First-principles data

The (110) surface plane of RhCoAl2 (#123) (6.2 Å thin film) was studied in PBE, where its workfunction equals 4.78 eV.
Within WC, the (10-10) surface plane of α-LiIO3 (4.7 Å thin film) is found to have a conduction band minimum below the vacuum level of 2.19 eV.
Si6C5Ge (#157) was studied in HSE06@PBE, where its calculated maximum gap around the Fermi energy equals 2.322 eV and its calculated electronic gap between occupied and empty levels equals 2.322 eV.
Within HSE03, the (11-20) surface plane of Cd2HgZn2S5 (#160) (6.0 Å thin film) is found to have a calculated minimum direct band gap of 2.635 eV.
Within PBEsol, a neutral Si vacancy (next to 1 Co, 3 Ni and 1 Si) in HfCoNiSi2 (C2/m) (30-atom cell) is found to have a mean radial displacement of the defect's first coordination shell (positive outward) of -0.161 Å and a maximum host-atom displacement of 0.319 Å.
Within optB88-vdW, ZrPtGe2 (#31) is found to have a density of electronic states g(E) within roughly 0.4 eV on either side of the Fermi level of 0.409 states/eV per atom.
Within revPBE, a freestanding sheet of WMoS4 is found to have a conduction band minimum below the vacuum level of 4.06 eV.
HfTaTiRuO8 (#2) was studied in LAK, where its net spin moment equals 0.08 μB/atom.